Q: What does B2GP-PLYP-D3(BJ)//ωB97X-D3(BJ) give for the gas-phase ion-pair formation e⁻ + AlMe2(NH3) → AlMe(NH3)⁺ + CH3⁻ + e⁻ (remark: not checked against measurements)?
A: The E_th (thermochemical, 0 K) is 8.49 eV.

Task: estimate the PBE0-D3(BJ)//ωB97X-D3(BJ) result for the gas-phase dissociative ionization e⁻ + GeMe3Br → GeMe3⁺ + Br + 2 e⁻ (remark: not checked against measurements).
Answer: E_th (thermochemical, 0 K) 10.13 eV

Task: estimate the r²SCAN-D4//ωB97X-D3(BJ) result for the gas-phase ion-pair formation e⁻ + WOF4(OMe2) → WOF4⁻ + Me2O⁺ + e⁻ (remark: not checked against measurements).
Answer: E_th (thermochemical, 0 K) 8.29 eV

Task: estimate the r²SCAN-D4//ωB97X-D3(BJ) result for the gas-phase dissociative electron attachment e⁻ + CF3SO3H → SO2(OH) + CF3⁻ (parent molecule: trifluoromethanesulfonic acid) (remark: not checked against measurements).
Answer: E_th (thermochemical, 0 K) 1.09 eV

Task: estimate the r²SCAN-D4//ωB97X-D3(BJ) result for the electron-induced heterolytic cleavage HfOF2 → HfOF⁺ + F⁻ in the gas phase (remark: not checked against measurements).
Answer: E_th (thermochemical, 0 K) 10.85 eV

Task: estimate the CCSD(T)//ωB97X-D3(BJ) result for dissociative electron ionisation of isolated B2(OH)4 (products: HOBB(OH)2, OH⁺, 2 e⁻) (parent molecule: tetrahydroxydiboron) (remark: not checked against measurements).
Answer: E_th (thermochemical, 0 K) 19.25 eV

Q: What does r²SCAN-D4//ωB97X-D3(BJ) give for the gas-phase DEA channel SiF(OH) + e⁻ → SiF⁻ + OH (remark: not checked against measurements)?
A: The E_th (thermochemical, 0 K) is 4.33 eV.

Q: What does B2GP-PLYP-D3(BJ)//ωB97X-D3(BJ) give for the gas-phase dissociative electron attachment e⁻ + AlFI2 → AlFI⁻ + I (remark: not checked against measurements)?
A: The E_th (thermochemical, 0 K) is 1.07 eV.

Q: What does ωB97M-V//ωB97X-D3(BJ) give for the gas-phase dissociative ionization e⁻ + SiCl3(NHMe) → SiCl3⁺ + NHMe + 2 e⁻ (remark: not checked against measurements)?
A: The E_th (thermochemical, 0 K) is 12.25 eV.

Task: estimate the B2GP-PLYP-D3(BJ)//ωB97X-D3(BJ) result for the gas-phase dissociative electron attachment e⁻ + SiCl(NH2)2 → Si(NH2)2 + Cl⁻ (remark: not checked against measurements).
Answer: E_th (thermochemical, 0 K) -0.76 eV

Task: estimate the PBE0-D3(BJ)//ωB97X-D3(BJ) result for the gas-phase dissociative electron attachment e⁻ + Ta(NtBu)H3 → TaH3 + NtBu⁻ (remark: not checked against measurements).
Answer: E_th (thermochemical, 0 K) 6.27 eV

Task: estimate the CCSD(T)//ωB97X-D3(BJ) result for the reaction B(CF3)Cl2(g) + e⁻ → B(CF3)Cl⁺(g) + Cl(g) + 2e⁻ (remark: not checked against measurements).
Answer: E_th (thermochemical, 0 K) 13.38 eV